rhombohedral GeSe (R3m), (11-20) surface, 15.7 Å film
functional: SevenNet-0 (machine-learned potential)
surface energy σ: 0.22 J/m²

6H-ZnS (P63mc), (10-10) surface, 11.1 Å film
functional: PBE
surface energy σ: 0.73 J/m²

orthorhombic YSc2N3(010) (Immm), film 9.3 angstroms in thickness
functional: LDA
remark: doubtful: it includes the strain energy of another functional's geometry
surface energy σ: 1.42 J/m²

ilmenite-type lithium niobate(0001) (R-3), film 9.4 angstroms in thickness
functional: PET-OMat-S (machine-learned potential)
surface energy σ: 0.23 J/m²

monoclinic TaNO(100) (C2/m), film 18.7 angstroms in thickness
functional: LDA
remark: doubtful: it includes the strain energy of another functional's geometry
surface energy σ: 1.23 J/m²

orthorhombic HfTiSi(001) (Cmcm), film 6.4 angstroms in thickness
functional: PBE
remark: doubtful: it includes the strain energy of another functional's geometry
surface energy σ: 1.51 J/m²

o-hafnium oxide(100) (Pca21), film 5.2 angstroms in thickness
functional: AM05
remark: doubtful: it includes the strain energy of another functional's geometry
surface energy σ: 1.35 J/m²

rhombohedral ordered Ga0.5Al0.5Sb(11-20) (R3m), film 6.6 angstroms in thickness
functional: PBE
surface energy σ: 0.52 J/m²